a near-interfacial C_i defect in the Al2O3-on-4H-SiC(0001) structure (4.4 Å into the amorphous Al2O3 from interface 2, the C face, (000-1), of 4H-SiC against Al2O3, bonded to 1 Al + 2 O at charge +2, bonded to 3 Al + 1 O at charge -2, Fermi level at the VBM of 4H-SiC, against graphite) was studied in DFT (r2SCAN) (remark: one site in one model; includes a wider rearrangement of the stack; not converged with the cell's size; not checked against measurements), where its formation energy for a defect charge of +1 equals 3.75 eV.
CH2CHC/Ti5Si3(0001) with mixed Si/Ti termination was studied in RPBE//rev-vdW-DF2 (remark: the same calculation in rev-vdW-DF2 missed its lab check; the program warned about an electronic state), where its formation energy referenced to gas-phase CH4 and H2 equals 3.23 eV.